SnP₂O₇ (tin(IV) pyrophosphate) [#14] was studied in the Bethe-Salpeter equation (on r2SCAN's bands), where its binding energy of the lowest singlet exciton by the Bethe-Salpeter equation equals 1.222 eV, its height of the first bright exciton above the lowest singlet equals 465 meV, its separation of the lowest singlet from the first that isn't dark equals 159 meV, its total oscillator strength of the first bright exciton equals 0.36 per nm³, its best-polarised oscillator strength of the first bright exciton equals 1.1 per nm³ and its height of the lowest singlet exciton above the lowest triplet equals 243.8 meV.
Rb₂ErGaF₆ [#225] (gap: G0W0) was studied in the Bethe-Salpeter equation (on r2SCAN's bands), where its binding energy of the lowest singlet exciton by the Bethe-Salpeter equation equals 1.309 eV, its height of the first bright exciton above the lowest singlet equals 0.000 meV, its separation of the lowest singlet from the first that isn't dark equals 0.000 meV, its total oscillator strength of the first bright exciton equals 7.88 per nm³, its best-polarised oscillator strength of the first bright exciton equals 7.9 per nm³ and its height of the lowest singlet exciton above the lowest triplet equals 1528.6 meV.